Computed values

compound  symmetry  system  functional  result
AlIn3N7Sc3  R3m  -  r²SCAN  lattice parameter along the a axis 3.197 Å; lattice parameter c 54.46 Å
S3TeVW  P3m1  point defect As(S) (site 5 of 6), 1 out of 18  r²SCAN+D3(BJ)  lattice parameter along the a axis 3.285 Å; lattice parameter c 25.12 Å; ⟨d⟩ from the doped site to its 3 NNs 2.425 Å; relative change in mean atomic volume 0.870 %
Cd2Zn4S3Te3  P3m1  -  r²SCAN  lattice parameter along the a axis 4.172 Å; lattice parameter c 20.63 Å
Co2HfSi2  Fmmm  -  r²SCAN  lattice parameter along the a axis 5.232 Å; lattice constant b 5.233 Å; lattice parameter c 9.547 Å; ρ_calc 8.959 g cm⁻³; average nearest-neighbor distance ⟨d_NN⟩ 2.347 Å; average nearest-neighbor distance around Si (CN = 5) 2.240 Å
β-N4Si3  -  point defect Sb(Si), 1 out of 12  r²SCAN  lattice parameter along the a axis 7.693 Å; lattice parameter c 2.964 Å; ⟨d⟩ from the doped site to its 4 NNs 2.027 Å; relative change in mean atomic volume 4.181 %
Mg3Y3RhPd2  P-62m  -  r²SCAN  lattice parameter along the a axis 7.387 Å; lattice parameter c 4.069 Å; ρ_calc 5.659 g cm⁻³; average nearest-neighbor distance ⟨d_NN⟩ 2.839 Å; minimum distance between any two atoms 2.702 Å
Al2CoCu  Fm-3m  point defect Ni(Cu), 1 out of 8  r²SCAN  lattice parameter along the a axis 5.765 Å; ⟨d⟩ from the doped site to its 8 NNs 2.479 Å; relative change in mean atomic volume -0.568 %
Li2Cu2TeO6  C2/m  -  r²SCAN  lattice parameter along the a axis 5.686 Å; lattice constant b 8.591 Å; lattice parameter c 5.357 Å
AlB2N3  P-4m2  Si substituting for B (site 2 of 2), 25% Si  r²SCAN  lattice parameter along the a axis 2.784 Å; lattice parameter c 12.20 Å; ⟨d⟩ from the doped site to its 4 NNs 1.773 Å; relative change in mean atomic volume 8.469 %
AlBiPt2Zr2  I-42d  -  r²SCAN  lattice parameter along the a axis 6.366 Å; lattice parameter c 12.70 Å; ρ_calc 10.43 g cm⁻³; average nearest-neighbor distance ⟨d_NN⟩ 2.682 Å; minimum distance between any two atoms 2.645 Å
Ag4Al5Ca2  Fmmm  point defect Cd(Al) (site 3 of 3), 1 out of 15  r²SCAN  lattice parameter along the a axis 5.505 Å; lattice constant b 9.392 Å; lattice parameter c 17.38 Å; ⟨d⟩ from the doped site to its 6 NNs 2.755 Å; relative change in mean atomic volume 0.853 %
HfSn4Se10  P-3m1  S substituting for Se (site 2 of 5), 2.5% S  HSE06+D3  lattice parameter along the a axis 3.794 Å; lattice parameter c 31.76 Å; ⟨d⟩ from the doped site to its 3 NNs 2.550 Å; relative change in mean atomic volume -0.121 %